DFT results

| Crystal | Case | Functional | Remark | Result |
|---|---|---|---|---|
| TS of the Pt(CH<sub>2</sub>)(CH<sub>3</sub>)(CO)<sub>2</sub> + HCl abstraction channel in the gas-phase reaction of Cl atoms with Pt(CH<sub>3</sub>)<sub>2</sub>(CO)<sub>2</sub> | reaction path with spin multiplicity 2 | ωB97X-D3(BJ) | - | length of the C-H bond being cleaved 1.35 angstrom; Mayer bond order of the scissile carbon–hydrogen bond 0.46; bond-forming Cl···H distance 1.50 angstrom; Mayer bond order of the forming Cl-H bond 0.56 |
| gas-phase abstraction Rh(C2H4)2(acac) + Cl → Rh(CH3C(O)CHC(CH2)O)(C2H4)2 + HCl | acac: acetylacetonate | ωB97X-D3(BJ) | - | length of the first reactant's carbon–hydrogen bond undergoing reaction 1.10 angstrom; Mayer bond order of the first reactant's reacting carbon–hydrogen bond 0.96; Hirshfeld atomic charge on rhodium in reactant 1 0.36 e; Hirshfeld partial charge on C at the reaction center of the first reactant -0.12 e |
| transition state of the gas-phase abstraction Co(tmeda)Cl2 + CH3 → Co(CH3N(CH2)CH2CH2N(CH3)CH3)Cl2 + CH4 | triplet path; tmeda: tetramethylethylenediamine | ωB97X-D3(BJ) | spin-contaminated | length of the C-H bond being cleaved 1.34 angstrom; Mayer bond order of the scissile carbon–hydrogen bond 0.50; bond-forming C···H distance 1.35 angstrom; Mayer bond order of the forming C-H bond 0.55 |
| the reactant complex of the gas-phase abstraction Pt(CH3)2(cod) + Br → Pt(CH2)(CH3)(cod) + HBr | doublet; cod: 1,5-cyclooctadiene | ωB97X-D3(BJ) | - | carbon–hydrogen distance for the bond that the reaction cleaves 1.10 angstrom; C-H Mayer bond order (bond broken by the reaction) 0.94; Br–H distance (bond formed in the reaction) 3.02 angstrom; bond order (Mayer) of the Br–H bond formed on going from reactants to products 0.00 |
| abstraction Zn(C<sub>2</sub>H<sub>5</sub>)<sub>2</sub>(g) + Cl(g) → Zn(CH<sub>3</sub>CH)(C<sub>2</sub>H<sub>5</sub>)(g) + HCl(g) | - | ωB97X-D3(BJ) | - | length of the first reactant's carbon–hydrogen bond undergoing reaction 1.11 angstrom; Mayer bond order of the first reactant's reacting carbon–hydrogen bond 0.94; Hirshfeld atomic charge on zinc in reactant 1 0.48 e; Hirshfeld partial charge on C at the reaction center of the first reactant -0.26 e |
| reactant complex of the gas-phase abstraction Al(CH3CH(CH3)O)(CH3)2 + F → Al(CH3CH(CH3)O)(CH2)(CH3) + HF | spin multiplicity 2 | ωB97X-D3(BJ) | - | carbon–hydrogen distance for the bond that the reaction cleaves 1.09 angstrom; C-H Mayer bond order (bond broken by the reaction) 0.94; F–H distance (bond formed in the reaction) 2.93 angstrom; bond order (Mayer) of the F–H bond formed on going from reactants to products 0.00 |
| gas-phase abstraction Cu(P(CH3)3)(acac) + Cl → Cu(CH3C(O)CHC(CH2)O)(P(CH3)3) + HCl | acac: acetylacetonate | ωB97X-D3(BJ) | - | length of the first reactant's carbon–hydrogen bond undergoing reaction 1.10 angstrom; Mayer bond order of the first reactant's reacting carbon–hydrogen bond 0.96; Hirshfeld atomic charge on copper in reactant 1 0.29 e; Hirshfeld partial charge on C at the reaction center of the first reactant -0.12 e |
| gas-phase abstraction from the scandium complex Sc(N(CH<sub>3</sub>)<sub>2</sub>)3 by Cl, yielding Sc(CH<sub>3</sub>NCH<sub>2</sub>)(N(CH<sub>3</sub>)<sub>2</sub>)2 and HCl | - | ωB97X-D3(BJ) | - | length of the first reactant's carbon–hydrogen bond undergoing reaction 1.11 angstrom; Mayer bond order of the first reactant's reacting carbon–hydrogen bond 0.95; Hirshfeld atomic charge on scandium in reactant 1 0.68 e; Hirshfeld partial charge on C at the reaction center of the first reactant -0.07 e |
| homogeneous gas-phase step Zr(N(CH<sub>3</sub>)<sub>2</sub>)4 + OH ⟶ H<sub>2</sub>O + Zr(CH<sub>3</sub>NCH<sub>2</sub>)(N(CH<sub>3</sub>)<sub>2</sub>)3 | - | ωB97X-D3(BJ) | - | length of the first reactant's carbon–hydrogen bond undergoing reaction 1.10 angstrom; Mayer bond order of the first reactant's reacting carbon–hydrogen bond 0.95; Hirshfeld atomic charge on zirconium in reactant 1 0.67 e; Hirshfeld partial charge on C at the reaction center of the first reactant -0.07 e |
| the reactant complex of the gas-phase abstraction Ta(CH3O)5 + F → Ta(CH3O)4(HCHO) + HF | doublet | ωB97X-D3(BJ) | - | carbon–hydrogen distance for the bond that the reaction cleaves 1.10 angstrom; C-H Mayer bond order (bond broken by the reaction) 0.95; F–H distance (bond formed in the reaction) 2.30 angstrom; bond order (Mayer) of the F–H bond formed on going from reactants to products 0.00 |
| the reactant complex of the gas-phase abstraction AlH(CH3)2 + O → AlH(CH2)(CH3) + OH | triplet | ωB97X-D3(BJ) | - | carbon–hydrogen distance for the bond that the reaction cleaves 1.09 angstrom; C-H Mayer bond order (bond broken by the reaction) 0.95; O–H distance (bond formed in the reaction) 3.10 angstrom; bond order (Mayer) of the O–H bond formed on going from reactants to products 0.00 |
| reactant complex of the gas-phase abstraction Rh(MeCp)(chd) + O → Rh(cyclo[C(CH2)CHCHCHCH])(chd) + OH | triplet; chd: 1,3-cyclohexadiene | ωB97X-D3(BJ) | - | carbon–hydrogen distance for the bond that the reaction cleaves 1.10 angstrom; C-H Mayer bond order (bond broken by the reaction) 0.96; O–H distance (bond formed in the reaction) 3.10 angstrom; bond order (Mayer) of the O–H bond formed on going from reactants to products 0.00 |